Calculated properties

GGA-PBEsol run on Cs2SN2 in R-3m finished: bulk modulus = 17 GPa
r²SCAN run on zinc tin bismuth arsenide (Zn2Sn2Bi3As) in C2 finished: formation energy = 0.0 eV/atom
r²SCAN run on hexagonal Pd2Ge in P-62m, +1% biaxial strain in the (0001) plane finished: volume = 15 Å³/atom
PET-OMat-S (machine-learned potential) run on SnGa4Sb2Te in I-42m, under an applied pressure of 2 GPa finished: volume = 29 Å³/atom
HSEsol run on Co3GaAl2 intermetallic in P4/mmm finished: volume = 11 Å³/atom
HSE run on lutetium titanium oxide (Lu2Ti2O7) in C2/m, under uniaxial strain of -1.5% in the [001] direction finished: longest distance from Lu to its first shell of neighbours = 2.251 Å, mean transverse strain = 0.509 %
GGA-PBEsol run on ordered ZnS0.75Te0.25 in R3m finished: lowest optical phonon at the zone centre (negative if imaginary) = 39.25 cm⁻¹
r²SCAN+rVV10 run on Hf3Rh6Zn2Ga in Immm finished: volume = 15 Å³/atom